Computed values

Bi5SbSeTe8 [Cm], sheet, 1 layer; PET-OMat-S+D3(BJ) (machine-learned potential); cleavage energy Ecl: 0.40 J/m^2